First-principles data

crystal	space group	case	method	remark	N↑ − N↓ summed over all C atoms [electrons]	N↑ − N↓ summed over all Ga atoms [electrons]	N↑ − N↓ summed over all Si atoms [electrons]	N↑ − N↓ summed over all Ti atoms [electrons]
4H-SiC	P63mc	Ga on Si's site next to Ti on Si's site, 4H polytype, charge 0, spin 1/2, on the hexagonal site of Si and the quasi-cubic site of Si, about Cs symmetry	PBEsol on HSE06 geometries	probably depends on the cell's size	0.90	0.02	0.08	0.00